{"compound": "Cr₃GeC(010) surface", "space_group": "Cmcm, No. 63", "system": "terminated by Ge over 2 Cr", "method": "DFT (r2SCAN)", "surface energy [J/m2]": 1.9}
{"compound": "YPtSi", "space_group": "Pnma", "system": "(001) surface, ending in PtSi over Y", "method": "DFT (r2SCAN)", "direction-averaged surface stress (tensile positive) [N/m]": 1.7}
{"compound": "Pd₂Fe", "space_group": "I4/mmm, No. 139", "system": "dilute Sr solute", "method": "DFT (r2SCAN)", "remark": "it replaces Pd; with a chemical potential of -0.24 eV for the replaced atom", "enthalpy of solution from the pure element [eV]": 1.22}
{"compound": "MgO", "system": "substitutional Cu on the Mg site (Cu_Mg)", "method": "hybrid DFT (HSE06)", "PL band width W(300 K) for hole capture by the -1 state [eV]": 0.79}
{"compound": "InNi₂Zr₂Sb(001) surface", "space_group": "I4̄2d, No. 122", "system": "terminated by 2 Ni over Zr₂InSb, from the bulk band edges", "method": "DFT (r2SCAN)", "VBM depth below vacuum [eV]": 4.5}
{"compound": "CuAu-I ordered In₀.₅Ga₀.₅As", "system": "complex formed by substitutional Be on the Ga site and substitutional Te on the As site (Be_Ga–Te_As), ordered alloy", "method": "hybrid DFT (HSE06)", "association energy ((Be_Ga–Te_As)⁰ formed from Be_Ga⁻¹ + Te_As⁺¹, positive = bound) [eV]": 0.44}
{"compound": "La₂O₂Te(101) surface", "space_group": "I4/mmm, No. 139", "system": "terminated by La over O", "method": "DFT (r2SCAN)", "filled surface-state level above E_v [eV]": 0.14, "surface LUMO depth below the bulk conduction band minimum [eV]": 0.30, "direction-averaged surface stress (tensile positive) [N/m]": 0.4}
{"compound": "ZnSiSb₂", "space_group": "I4̄2d, No. 122", "system": "Sb on the Si site (Sb_Si), growth conditions most conducive to defect formation", "method": "r2SCAN+rVV10 with HSE06 band edges", "remark": "further charges may be stable", "ΔH_f (E_F = E_VBM + E_g/2) [eV]": 0.80}
{"compound": "YPd2Bi", "space_group": "Fm-3m", "system": "(100) surface, ending in YBi over 2 Pd", "method": "DFT (r2SCAN)", "electron work function [eV]": 3.0}
{"compound": "wolframite-type MoMgO₄", "system": "missing Mo atom (V_Mo)", "method": "hybrid DFT (HSE06)", "charge-state transition level (+3/+4) referenced to the VBM [eV]": 0.31, "charge-state transition level (+3/+4) under the CBM [eV]": 3.63, "charge-state transition level (−3/−2) referenced to the VBM [eV]": 3.28, "charge-state transition level (−3/−2) under the CBM [eV]": 0.67}
{"compound": "ordered Cs₀.₄Rb₀.₆Br", "space_group": "C2/m, No. 12", "system": "self-trapped hole", "method": "r2SCAN+rVV10", "trapping energy [eV]": 0.93, "energy level above the valence band maximum [eV]": 2.49, "energy cost of the lattice distortion [eV]": 1.56}
{"compound": "BAs", "system": "V migration by the interstitial mechanism, zinc-blende, charge +1, unpaired electrons: 2", "method": "hybrid DFT (HSE06)", "remark": "this method missed its lab check", "migration energy barrier for 3D percolation [eV]": 2.48}
{"compound": "Er2MgSe4", "space_group": "Fd-3m", "system": "Ca on Er's site, in the growth that favours it most", "method": "r2SCAN+rVV10 with HSE06 band edges", "remark": "further charges may be stable", "defect formation energy ΔH_D,q (q = 0, E_F = E_V) [eV]": 1.33, "defect formation energy ΔH_D,q (q = -1, E_F = E_V) [eV]": 1.60}
{"compound": "KGdPdO3", "space_group": "C2/m", "system": "(001) surface, ending in K over O", "method": "DFT (r2SCAN)", "direction-averaged surface stress (tensile positive) [N/m]": 0.0}
{"compound": "MnKO₄(100) surface", "space_group": "Pnma, No. 62", "system": "terminated by O over Mn, 2 O and KO, from the bulk band edges", "method": "hybrid DFT (HSE06)", "electron affinity χ [eV]": 6.1}
{"compound": "NbO", "space_group": "Pm3̄m, No. 221", "system": "dilute Co solute", "method": "DFT (r2SCAN)", "remark": "it replaces Nb; with a chemical potential of -0.38 eV for the replaced atom", "enthalpy of solution from the pure element [eV]": 1.54}
{"compound": "ReNbSi(011) surface", "space_group": "Ima2, No. 46", "system": "terminated by 2 Nb over 2 Si and, on the other side, terminated by Nb over Nb and 2 Si", "method": "DFT (r2SCAN)", "averaged surface energy E_surf [J/m2]": 2.94, "mean tensile surface stress averaged over in-plane directions [N/m]": 4.1}
{"compound": "ScAgSe₂", "space_group": "P3̄m1, No. 164", "system": "missing Ag atom (V_Ag)", "method": "hybrid DFT (HSE06)", "charge-state transition level (−1/0) referenced to the VBM [eV]": 0.01, "charge-state transition level (−1/0) under the CBM [eV]": 1.51}
{"compound": "Sn₃Mn₂O₈(100) surface", "space_group": "C2/m, No. 12", "system": "terminated by Mn over 2 O", "method": "r2SCAN+U", "surface energy [J/m2]": 0.5}
{"compound": "Cr₄FeCuS₈(311) surface", "space_group": "F4̄3m, No. 216", "system": "terminated by 2 S (out of 3 S) over S and Fe", "method": "DFT (r2SCAN)", "electron work function [eV]": 5.4}
{"compound": "AgSbS₃", "space_group": "R3̄, No. 148", "method": "r2SCAN+rVV10", "average volume per atom [Å³/atom]": 22}
{"compound": "MoTe₂(0001) surface", "space_group": "P6₃mc, No. 186", "system": "terminated by Te over Mo, Te and Te, from the bulk band edges", "method": "hybrid DFT (HSE06)", "VBM depth below vacuum [eV]": 5.2, "lab value": "MoTe2 (P63/mmc): ionisation energy = 4.9 eV ((0001) face, photoemission)"}
{"compound": "NiP2O6", "space_group": "C2/c", "system": "(110) surface, ending in Ni over half a plane of Ni and O, from the bulk band edges", "method": "hybrid DFT (HSE06)", "electron affinity χ [eV]": 2.3}
{"compound": "C₅H₅AgClN₃O₃", "space_group": "P2₁2₁2, No. 18", "system": "substitutional F on the O site (F_O), Wyck. 4c, x/a = 0.13, y/b = 0.4, z/c = 0.53", "method": "r2SCAN+rVV10 with HSE06 band edges", "zero-phonon line for electron capture in charge state 0 [eV]": 2.49, "Franck-Condon shift d_FC for capture of an electron by a center of charge 0 [eV]": 1.02, "average phonon energy for electron capture in charge state 0 [meV]": 101, "classical electron capture barrier for charge state 0 [eV]": 0.53, "luminescence band maximum for radiative capture of an electron by the defect with charge 0 [eV]": 1.47, "FWHM at 300 K of the luminescence from electron capture by a centre of charge 0 [eV]": 0.77}